hybrid DFT (HSE06) gives Zn_Si point defect close to the interface of amorphous SiO$_2$ on amorphous InGaZnO$_4$ (at a depth of 1.0 Å in amorphous SiO$_2$ from interface 1, 4-fold coordinated by O) (remark: one site in one model; a metastable level; not converged with the cell's size; this method missed its lab check) an E$_t$ − E$_v$ (0/-1), a-InGaZnO$_4$ of 0.63 eV, a trap level (0/-1) below E$_C$ of a-InGaZnO$_4$ of 2.00 eV, an E$_t$ − E$_v$ (0/-1), a-SiO$_2$ of 1.07 eV, a trap level (0/-1) below E$_C$ of a-SiO$_2$ of 6.40 eV, an E$_t$ − E$_v$ (-1/-2), a-InGaZnO$_4$ of 1.20 eV and a trap level (-1/-2) below E$_C$ of a-InGaZnO$_4$ of 1.43 eV. DFT (r2SCAN) predicts that C_O + H near the interface of amorphous Al$_2$O$_3$ on amorphous InGaZnO$_4$ (at a depth of 1.2 Å in amorphous InGaZnO$_4$ from interface 1) (remark: one site in one model; the glass itself may hold the carrier; the passivant doesn't stay bonded at the defect; includes a wider rearrangement of the stack; an unsure charge correction; its depth differs with its charge; the same calculation in HSE06 missed its lab check) has an E$_t$ − E$_v$ (+7/+5), a-InGaZnO$_4$ of 1.16 eV.